Computed values

## vacuum-separated Hf₀.₅Zr₀.₅O₂ (1̄11) slab containing 6 cation layers and constructed from the monoclinic structure (space group P21/c), Hf and Zr in alternate planes, bare, doped with 1 Ta for Hf and 1 N for O per 44 Å² cell, dopants in the second cation layer
LDA on r2SCAN+rVV10 geometries results
remark: the same calculation in r2SCAN+rVV10 missed its lab check
segregation energy from the film's middle (negative if favorable): -0.206 eV per Ta